Calculated properties

r²SCAN+rVV10//rev-vdW-DF2 run on CH₂C* → CHC* + H* step on Al-terminated D0₂₃-ZrAl₃(110) (remark: not checked against measurements) finished: energy of reaction with all species adsorbed separately = 0.56 eV
optB88-vdW//rev-vdW-DF2 run on SiHCl₃* → SiHCl₂* + Cl* over Si-terminated tetragonal MoSi₂(112) in the presence of 4.0 N(CH₃)₂ per nm², supercell area of 1.24 nm² (remark: not checked against measurements) finished: energy of reaction with all species adsorbed separately = -0.47 eV
rev-vdW-DF2//r²SCAN+rVV10 run on otherwise H-covered 4H-SiC(0001), reaction Si2H6(g) → SiH3* + SiH3* (dissociative adsorption) at two neighbouring top atoms (bare Si and bare Si), 0.98 nm² cell (remark: not checked against measurements; its electronic state is in doubt) finished: reaction energy from separated reactants to product = -2.84 eV
PBE0-D3(BJ) on r²SCAN+rVV10 geometries run on non-crystalline SiOₓ of composition x = 1.5 (Si₄₄O₆₆ cell), reaction Si-Si + H2 → Si-H + H-Si of one molecule with one Si-Si bond, one 2.36 Å bond screened for low saddle-point energy, nearest neighbours 2 O plus 2 Si for the attacked Si and 2 O plus 2 Si for the leaving Si, whose remaining bonds lie 97°, 115° and 117° from this one (remark: the same calculation in r2SCAN+rVV10 missed its lab check on reaction energies; the glass is a bond-switching model) finished: ΔEr with respect to the isolated gas molecule and the empty glass host (exothermic if < 0) = 0.51 eV
optB88-vdW//rev-vdW-DF2 run on step H₂* + F* → HF* + H* on Al/Rh-terminated RhAl(110) at a pre-existing F coverage of 9.9 per nm², supercell area of 1.01 nm² (remark: not checked against measurements; the surface itself rearranges; it may split as it lands; the layer rearranges into a lower form than its reference; the layer has a lower arrangement that the search missed; the search may have missed a lower arrangement of the layer; may include a further rebuilding of the surface) finished: energy of reaction with all species adsorbed separately = 0.56 eV
HSE06-D3(BJ)//r²SCAN+rVV10 run on otherwise clean AlN(101̄0) surface, reaction SiH3* → SiH2* + H* (decomposition of an adsorbed fragment; the group's H moves to a surface Al atom that is three or more bonds from its site, and its Si atom bonds to a surface N atom that is two bonds from its site) at two bonded surface atoms (Al-H and N-SiH3), cell area 1.23 nm² (remark: not checked against measurements) finished: reaction energy ΔE = 0.93 eV
r²SCAN+rVV10//rev-vdW-DF2 run on breakup of surface-bound CH₃CCHCCH₂ into an adsorbed CH₃CCHCCH fragment and one hydrogen adatom on the scandium/silicon-terminated (010) face of ScSi (c the shortest axis, b the longest) (remark: not checked against measurements) finished: energy of reaction with all species adsorbed separately = 0.09 eV
r²SCAN+rVV10//rev-vdW-DF2 run on reaction Rh(Cp)* + O* → Rh* + cyclo[CH(O)CHCHCHCH]* on Rh(100) (remark: this method puts whole depositions too far uphill) finished: energy of reaction with all species adsorbed separately = 0.34 eV
RPBE//r²SCAN+rVV10 run on α-cristobalite SiO₂(101) surface with a single-silanol density of 4.9 nm⁻², reaction O-GaEt2* → O-Ga(CH2CH2)* + C2H6 (hydrogen transfer between ligands; following O-H* + GaEt3 → O-GaEt2* + C2H6; the grafted Ga is bonded to one O and one OH of the surface), 1.63 nm² supercell (remark: not checked against measurements) finished: overall reaction energy, products separated = 1.70 eV
r²SCAN+rVV10//rev-vdW-DF2 run on bond scission in adsorbed SiHBr₃ yielding SiHBr₂* + Br* on the Si/Ti-terminated (131) plane of the C54 polymorph of TiSi₂ (Miller indices for a < b < c) (remark: not checked against measurements) finished: energy of reaction with all species adsorbed separately = -2.33 eV
r²SCAN+rVV10//rev-vdW-DF2 run on dissociation of adsorbed C₂H₄ into 2 adsorbed CH₂ on the Al-terminated Ni₂Al₃(101̄1) surface (remark: not checked against measurements) finished: energy of reaction with all species adsorbed separately = -0.25 eV
rev-vdW-DF2 run on reaction Ni(CH3CH(CH2)NC(CH3)NCH(CH3)CH3)(iPr-amd)* → Ni(iPr-amd)* + CH3CH(CH2)NC(CH3)NCH(CH3)CH3* on Ni/Si-terminated NiSi(010) (axes b < a < c), iPr-amd: N,N'-diisopropylacetamidinate (remark: this method puts whole depositions too far uphill; the surface itself rearranges) finished: energy of reaction with all species adsorbed separately = -1.76 eV